Computed values

LDA run on hexagonal pentavanadium trisilicide (V5Si3) [P6_3/mcm] finished: density of states within about 0.4 eV of the Fermi energy = 0.971 states/eV per atom, maximum site-projected spin moment = 0.000 μ_B
r2SCAN run on hexagonal ordered Sn0.5Ge0.25Si0.25 [P6_3mc], In on the Sn site (In_Sn) (next to 1 Ge and 3 Sn), 1 out of 16 finished: a-axis lattice constant = 4.236 Å, c-axis lattice parameter = 14.35 Å, average bond length at the dopant site (4 nearest neighbors) = 2.694 Å, volume change per atom = -0.418 %
PBEsol+U+SOC run on PtS2, Fe substituting for Pt in a sheet, 25% Fe finished: total spin moment m_s of the cell = 3.997 μ_B, maximum site-projected spin moment = 3.601 μ_B, magnitude of the largest atomic orbital magnetic moment = 0.043 μ_B
HSE12 run on IrW, (110)-oriented film, ~8 Å thick ({100} of the parent cubic lattice) finished: density of states within about 0.2 eV of the Fermi energy = 0.540 states/eV per atom
HISS run on tetragonal Ru5V4Sc [P4/mmm], (110) face, 4.2 Å thick layer (remark: doubtful: it includes the strain energy of another functional's geometry) finished: surface energy σ = 2.46 J/m^2
r2SCAN run on monoclinic Au6La5Ca [C2/m], neutral Ca self-interstitial (Ca_i), 24 atoms per supercell finished: density of states within about 0.4 eV of the Fermi energy = 0.762 states/eV per atom
rVV10 run on monoclinic Al3GaIn4N8 [Cm], neutral vacant N site (Va_N) (site 3 of 8), supercell size: 32 atoms, reference: pure elements (remark: doubtful: it includes the strain energy of another functional's geometry) finished: formation energy = 3.84 eV
PET-MAD-S 1.6 (machine-learned potential) run on monoclinic Ir5Mo [C2/m], (010) face, 5.8 Å thick layer finished: surface energy σ = 3.28 J/m^2
r2SCAN run on Nb3NiS6 [P6322] finished: density of states within about 0.4 eV of the Fermi energy = 0.407 states/eV per atom, spin polarization near the Fermi level = 11.17 %, maximum site-projected spin moment = 1.194 μ_B
r2SCAN run on rhombohedral Al3Cu2Ag3 [R3m], (11-20) face, 4.2 Å thick layer finished: E_vac − E_F = 4.34 eV
r2SCAN+rVV10 run on orthorhombic trinickel phosphide (Ni3P) [Cmcm], (001) face, 13.1 Å thick layer finished: surface energy σ = 2.46 J/m^2
PBEsol run on NpOs2Si2 [I4/mmm], (100) surface, 4.1 Å film finished: E_vac − E_F = 4.47 eV
PBEsol run on AgCu2Ga2 [P4/mbm], Zn substituting for Cu, 1 in 12 finished: density of states within about 0.4 eV of the Fermi energy = 0.224 states/eV per atom
PBEsol run on Sc2SiGe [Pm] finished: cell volume per atom = 18.1 Å³/atom
vdW-DF-cx run on orthorhombic Ti3TaSi2Ge2 [Pmm2], neutral antisite Ta on the Ge sublattice (Ta_Ge) (site 1 of 2), 32 atoms per supercell finished: density of states within about 0.4 eV of the Fermi energy = 0.654 states/eV per atom
HSE06 run on Ir2Pt [P-3m1], (0001) surface, 13.4 Å film (remark: doubtful: it includes the strain energy of another functional's geometry) finished: surface energy σ = 3.09 J/m^2
r2SCAN run on triclinic Ga3Al5In4P6As6 [P1] finished: cell volume per atom = 23.3 Å³/atom
PET-OMat-S+D3(BJ) (machine-learned potential) run on In2SeS [P63mc], sheet, 4 layers finished: cleavage energy = 0.33 J/m^2
r2SCAN run on tetragonal tungsten hemiboride (W2B) [I4/mcm] finished: density of states within about 0.4 eV of the Fermi energy = 0.502 states/eV per atom
HSE06 run on tetragonal Al2GeS [I-42d], (110) face, 9.9 Å thick layer finished: calculated energy gap = 1.00 eV
PET-OMat-S (machine-learned potential) run on tetragonal Bi2CoHf4 [I4/mcm], (101) face, 11.5 Å thick layer finished: surface energy σ = 1.36 J/m^2
HSE06 run on zinc-blende gallium mononitride, Cl on the N site (Cl_N), 1 out of 16 (remark: doubtful: the moment doesn't fit the electron count, so bands are partly filled on this k-mesh) finished: calculated widest gap in the density of states around E_F = 1.709 eV, calculated HOMO-LUMO energy gap ΔE_HL = 0.000 eV, total spin moment m_s of the cell = 1.5 μ_B, maximum site-projected spin moment = 0.059 μ_B; vs experiment: undoped GaN (zincblende, F-43m): band gap 3.28 eV
LAK run on rhombohedral TaS2H [R3m], Se on the S site (Se_S) (site 1 of 2), 1 out of 14 (remark: doubtful: it includes the strain energy of another functional's geometry) finished: ΔE_sub = 0.45 eV
rev-vdW-DF2 run on tetragonal Au5MgSr [I-4m2], (100) face, 7.1 Å thick layer (remark: doubtful: it includes the strain energy of another functional's geometry) finished: surface energy σ = 1.08 J/m^2
r2SCAN run on chalcopyrite zinc tin antimonide, Ag on the Sn site (Ag_Sn), 1 out of 8 finished: a-axis lattice constant = 6.305 Å, c-axis lattice parameter = 12.53 Å, average bond length at the dopant site (4 nearest neighbors) = 2.713 Å, volume change per atom = -1.329 %
LDA run on RuCuO4, (010) film, about 9 Å thick ({100} on the underlying tetragonal axes) finished: density of states within about 0.2 eV of the Fermi energy = 0.560 states/eV per atom
HSE06 run on TlTi2C MAX phase, N on the C site (N_C), 1 out of 8 (remark: doubtful: it includes the strain energy of another functional's geometry) finished: ΔE_sub = -1.64 eV
HSE06 run on monoclinic Ni2VGe [P2_1/m] (remark: doubtful: it includes the strain energy of another functional's geometry) finished: E_f = -0.23 eV/atom
HSE06 run on monoclinic caesium tetraiodocadmate [P2_1/m], neutral vacant I site (Va_I) (5-fold site), 28 atoms per supercell (remark: doubtful) finished: total spin moment m_s of the cell = 1 μ_B
r2SCAN run on Sr2NiGe [R3m], neutral Ni-on-Ge antisite, 28-atom cell finished: density of states within about 0.4 eV of the Fermi energy = 0.837 states/eV per atom
r2SCAN+rVV10+SOC run on orthorhombic RuTi3 [Cmcm], (010) face, 8.8 Å thick layer finished: E_vac − E_F = 4.27 eV
PBEsol run on monoclinic dicobalt diphosphate (Co2P2O7) [C2/m] (remark: doubtful) finished: calculated widest gap in the density of states around E_F = 0.428 eV